{"compound": "orthorhombic TaVB3", "space_group": "Cmcm, #63", "method": "the RPA on the bulk modulus (on r²SCAN's orbitals)", "bulk modulus by the RPA [GPa]": 291}
{"compound": "tetragonal YCo2Si2", "space_group": "I4/mmm, #139", "method": "the RPA on the bulk modulus (on r²SCAN's orbitals)", "bulk modulus by the RPA [GPa]": 152}